Calculated properties

Compound; Symmetry; Case; Theory; Remark; Surface energy [J/m2]; measured
NbPSe; Immm; (100) surface, 5.1 Å film; PBE; doubtful: it includes the strain energy of another functional's geometry; 1.18; -
CdHg2Te3; No. 156; (11-20)-oriented surface, 9.2 Å thin film; PET-OMAD-S (machine-learned potential); -; 0.18; -
HfVSi4; No. 38; (0 1 0)-oriented surface, 3.6 Å thin film; MACE-MPA-0 (machine-learned potential); -; 1.71; -
Ti3CrN4; No. 12; (0 1 0)-oriented surface, 7.4 Å thin film; optB88-vdW; doubtful: it includes the strain energy of another functional's geometry; 2.91; -
orthorhombic ZnGeN2; -; (1 0 0)-oriented surface, 10.9 Å thin film; MACE-MPA-0 (machine-learned potential); -; 1.51; -
chalcopyrite CdGeAs2; -; (1 1 0)-oriented surface, 4.2 Å thin film; MACE-MPA-0 (machine-learned potential); -; 0.41; -
Cd3MgZn2O6; No. 157; (10-10)-oriented surface, 10.1 Å thin film; PBEsol; -; 0.74; -
NiCu; C2/m; (100) surface, 13.6 Å film; CHGNet 0.3.0 (machine-learned potential); -; 1.58; -
SiGeO4; No. 20; (1 1 0)-oriented surface, 10.0 Å thin film; PBEsol; doubtful: the cells may differ in a second way, such as a distortion that only some of them made, so their differences needn't come from the stated change; 0.99; -
WC-type NbN; P-6m2; (11-20) surface, 8.9 Å film; PBE; -; 2.88; -
Zn2STe; No. 160; (11-20)-oriented surface, 8.1 Å thin film; revTPSS; doubtful: it includes the strain energy of another functional's geometry; 0.18; -
CoAg; No. 187; (11-20)-oriented surface, 5.3 Å thin film; MACE-MPA-0 (machine-learned potential); -; 0.93; -
MnFe2Co; No. 44; (0 1 0)-oriented surface, 6.0 Å thin film; PET-OMat-S (machine-learned potential); -; 2.46; -
Au3AgIn; No. 156; (11-20)-oriented surface, 9.2 Å thin film; PBEsol; doubtful: it includes the strain energy of another functional's geometry; 0.84; -
insoluble anhydrite (CaSO4); -; (1 0 0)-oriented surface, 7.0 Å thin film; SevenNet-0 (machine-learned potential); -; 0.23; -
rutile-type SiO2; -; (1 0 0)-oriented surface, 16.9 Å thin film; MACE-MPA-0 (machine-learned potential); -; 0.96; SiO2 (amorphous): mean surface energy = 0.259 J/m² (296 K, heat of solution)